tetragonal TiRb$_{2}$Br$_{4}$Cl$_{2}$ (I4/mmm, No. 139) by LDA (remark: doubtful: it includes the strain energy of another functional's geometry) => energy of mixing from Rb2TiBr6 and Rb2TiCl6 in the Fm-3m structure 3.076 meV/atom